Calculated properties

At the HSE06 on r2SCAN geometries level, an O atom (bonded to 4 In at 2.04 to 2.43 Å) in amorphous In-Zn oxide (In:Zn = 5:1) (defect-free, quenched sample 1) (remark: such values missed their lab check; a learned potential made the glass) shows a ¹⁷O QCC (C_Q) of 3.33 MHz. At the r2SCAN level, an O atom (bonded to 1 In, 2 Ga and 1 Zn; 2.69 Å from the defect) at interstitial H (charge -1; as a hydroxyl; nearest metals Ga at 2.5 Å, Ga at 2.6 Å, Zn at 2.6 Å, In at 2.7 Å and Ga at 2.8 Å) in amorphous InGaZnO4 (cooled at 270 K/ps) (remark: such values missed their lab check; a learned potential made the glass; it may ionize in a larger cell; metals trap two of the electrons, and in HSE06 such forms are almost never as stable as charge +1; includes a lasting rearrangement of the glass) shows a ¹⁷O QCC (C_Q) of -2.26 MHz and a ηQ of 0.29.